Simulation summary

When the (111) surface of Fe10GaB3 (Fm-3m) is calculated with r2SCAN, the surface energy is 2.27 J/m².
We ran r2SCAN on chalcopyrite AlCuSe<sub>2</sub> (I-42d, No. 122) and found that its lattice thermal conductivity along a at 300 K by the Boltzmann equation in r2SCAN is 5.55 W/(m K), its lattice thermal conductivity along b at 300 K by the Boltzmann equation in r2SCAN is 5.55 W/(m K), its lattice thermal conductivity along c at 300 K by the Boltzmann equation in r2SCAN is 6.07 W/(m K), its free path beyond which half of the heat is carried at 300 K by the Boltzmann equation in r2SCAN is 148.4 nm, its mean lattice thermal conductivity with one isotope of each element at 300 K by the Boltzmann equation in r2SCAN is 5.77 W/(m K) and its share of the heat-carrying phonons' scattering that is by four-phonon collisions at 300 K by the Boltzmann equation in r2SCAN is 14.8 %.
When InBe<sub>2</sub>SbN<sub>4</sub> (Pmn2<sub>1</sub>, No. 31) is calculated with r2SCAN, the lattice thermal conductivity in its best direction at 300 K by the Boltzmann equation in r2SCAN is 13.36 W/(m K).
When PdTe<sub>5</sub> (P2/m, No. 10) is calculated with r²SCAN+rVV10, the volume is 28.6 Å³ per atom.
We ran the Boltzmann equation for a metal (r²SCAN, scaled by Ziman's formula, with PBEsol's spin-orbit correction) on Hf4MoIr3 (Im-3m) (spin-orbit: if heavy) and found that its phonon-limited resistivity at 77 K by Ziman's formula in r2SCAN, with any correction for spin-orbit coupling is 3.05 μΩ cm.
When VSnO<sub>4</sub> (I4<sub>1</sub>md, No. 109) is calculated with r2SCAN, the volume is 10.9 Å³ per atom.
When InCu<sub>3</sub>Te<sub>4</sub> (P-4m2, No. 115) is calculated with HSE06, the calculated band gap is 0.00 eV.
We ran r²SCAN, of the electrons alone, at long wavelengths on pyrite-type MgO<sub>2</sub> and found that its birefringence is 0.000 and its refractive index is 1.688.
We ran r2SCAN on GaZnAgS<sub>3</sub> (I-42d, No. 122) and found that its net magnetic moment is 0.00 μB per atom.
When Al4BiAs3 (P-43m) is calculated with r²SCAN+rVV10, the calculated least direct gap is 0.69 eV.
We ran r2SCAN on Cr2Ru (Fd-3m) (remark: the magnetic order is undecided) and found that its largest atomic moment is 0.20 μB, its magnetisation is 0.00 T, its size of the spin polarisation at Fermi level is 0.00 % and its lead of parallel spins over the best other order is 0.0 meV per magnetic atom.
When α-BiLi is calculated with LDA, the formation energy is -0.43 eV per atom.
When Na2DyCl5 (Pnma) is calculated with r²SCAN+rVV10, the formation energy is -2.43 eV per atom.
We ran r²SCAN+U on NiLi<sub>2</sub>O<sub>3</sub> (C2/m, No. 12) (temperature: 600, carriers: holes, doping: 19) and found that its mobility of holes at 600 K by AMSET along the second-best axis is 1 cm²/(V s), its share of polar phonons in the pure crystal's scattering of holes at 600 K is 99 %, its rate at which polar phonons scatter holes in the pure crystal at 600 K is 311.7 per ps, its mobility with 10¹⁹ holes per cm³ at 600 K by AMSET is 1 cm²/(V s), its conductivity with 10¹⁹ holes per cm³ at 600 K by AMSET is 2 S/cm and its peak power factor with holes at 600 K by AMSET along the best axis is 5.3 μW/(cm K²).
When YCBr (C2/m) is calculated with optB86b-vdW, the density is 4.66 g/cm³, the energy above competing phases is -8 meV/atom and the states at Fermi level is 0.27 per eV per atom.
We ran r2SCAN on the (11-20) surface of Ba5Cr5O14 (P-3m1) and found that its surface energy is 0.85 J/m².